DFT results

[r2SCAN+SOC] Al3Ta5C in P-31m, trigonal, substitutional In on the Al site, 1 in 18: density of states within about 0.4 eV of the Fermi level = 0.366 states/eV per atom
[r2SCAN] Al2HfSc9 in P4/mmm, tetragonal, neutral antisite Sc on the Al sublattice, 24-atom cell: density of states within about 0.4 eV of the Fermi level = 1.280 states/eV per atom